Simulation summary

r2SCAN+rVV10 and r2SCAN predicts that sulvanite Cu₃NbTe₄ (remark: signs depend on the cell's orientation) has an e14 coefficient of -0.10 C/m².

r2SCAN+U gives trigonal Na₃CrCl₆ (P3̄1c) a net magnetic moment μ of 0.30 μB/atom.

r2SCAN + spin-orbit coupling gives electrons in half-Heusler YPdSb (F-43m) (remark: The undoped crystal's own electrons and holes change the coefficient by 10 μV/K or more up to 10¹⁸ per cm³ at 300 K, up to 10²⁰ at 600 K and up to 10²⁰ at 900 K, and the second set's often at heavier doping and lower temperature too. Those values, of which some even have their sign reversed, hang on the gap, and on giving electrons and holes the same relaxation time. HSE06 gives these bands a gap of 0.34 eV) a thermoelectric power (TEP) at 600 K with doping of 1e+18 per cubic centimetre of 28 uV/K, a thermoelectric power (TEP) at 600 K with doping of 1e+19 per cubic centimetre of -113 uV/K, a thermoelectric power (TEP) at 600 K with doping of 1e+20 per cubic centimetre of -264 uV/K and a thermoelectric power (TEP) at 600 K with doping of 1e+21 per cubic centimetre of -99 uV/K.

r2SCAN gives the P 2p core level of CuGa3P2Se2 (P-4m2) (reference: CoP, in space group 62) a VBM-referenced binding energy (BE) of 128.81 eV, a XPS chemical shift of -0.69 eV, a core-level shift excluding final-state screening of -1.14 eV and a core-level shift due to final-state effects of 0.46 eV.

r2SCAN predicts that tetragonal SrAg₂F₈ (I422) (remark: signs depend on the cell's orientation) has an e14 coefficient of -0.03 C/m².

r2SCAN + spin-orbit coupling predicts that holes in γ-PdCl2 (P21/c) (remark: The undoped crystal's own electrons and holes change the coefficient by 10 μV/K or more up to 10¹⁸ per cm³ at 600 K and up to 10¹⁹ at 900 K, and the second set's often at heavier doping and lower temperature too. Those values, of which some even have their sign reversed, hang on the gap, and on giving electrons and holes the same relaxation time. r2SCAN usually makes a gap too narrow. HSE06 gives these bands a gap of 2.08 eV) has a maximum power factor divided by relaxation time at 300 K with a Seebeck coefficient magnitude of at least 100 μV/K of 6.9 ×10¹⁰ W/(m K² s).

HSE06 + spin-orbit coupling gives holes in hexagonal BaYGe₄N₇ (P6₃mc) a thermoelectric power (TEP) at 300 K with doping of 1e+18 per cubic centimetre of 714 uV/K, a thermoelectric power (TEP) at 300 K with doping of 1e+19 per cubic centimetre of 516 uV/K, a thermoelectric power (TEP) at 300 K with doping of 1e+20 per cubic centimetre of 318 uV/K and a thermoelectric power (TEP) at 300 K with doping of 1e+21 per cubic centimetre of 119 uV/K.

r2SCAN+rVV10 predicts that orthorhombic Ni(O₂)₂F₂ (Pca2₁) has a phonon cutoff frequency of 1530 1/cm, a phonon band centre of 344 1/cm, a ΘD from the first moment of the phonon DOS of 661 K, a largest phonon DOS gap of 951 1/cm, an energy of zero-point lattice vibrations of 64.1 meV per atom and a mass-specific isochoric heat capacity at 298 K of 0.875 J/g·K.